Compound; Space group; Case; Functional; Remark; Result
MoVTi2N2; Imm2, no. 44; -; HSE06; -; N(E) within ~0.2 eV of E_F 0.438 states/eV per atom
MoTi7; P4/mmm, no. 123; -; HSE06; -; N(E) within ~0.2 eV of E_F 1.323 states/eV per atom
ordered GaAs0.5Sb0.5; P4/nmm, no. 129; -; LDA; doubtful; N(E) within ~0.2 eV of E_F 0.313 states/eV per atom
ZrCu2Na2Se4; C2/m, no. 12; constrained to the Na2Cu2ZrS4 lattice; PBEsol; -; N(E) within ~0.2 eV of E_F 0.099 states/eV per atom
Al2Hf3B4; R32, no. 155; -; PBEsol; -; N(E) within ~0.2 eV of E_F 0.129 states/eV per atom
CuPt; Pmma, no. 51; -; HSE06; -; "N(E) within ~0.2 eV of E_F 0.333 states/eV per atom; Fermi-surface average of v_F 6.977 10⁵ m/s"
C54 TiGe2; Fddd, no. 70; -1% equibiaxial strain in (100); r2SCAN; -; "N(E) within ~0.2 eV of E_F 0.320 states/eV per atom; E_strained − E_unstrained 3.063 meV atom⁻¹; half-trace of the in-plane stress tensor (compression negative) -3.254 GPa"
HfMoTi2N4; Pmmm; -; PBEsol; -; "N(E) within ~0.2 eV of E_F 0.471 states/eV per atom; Hill-averaged shear modulus G_H 151.3 GPa; E_Hill 388.5 GPa; Poisson's ratio (Voigt–Reuss–Hill average) 0.284; isotropic aggregate V_P 7.547 km/s; polycrystalline transverse sound velocity 4.145 km/s"